Simulation summary

With HSE06, we obtain for Be2ZnCdSTe3 (space group C2) a mean Cd–neighbor distance (4 nearest neighbors) of 2.711 Å and a mean Zn–neighbor distance (4 nearest neighbors) of 2.569 Å.
Calculations on Zn3Cd3B2P2O14 (space group P1) with r2SCAN yield a mean Cd–neighbor distance (4 nearest neighbors) of 2.253 Å.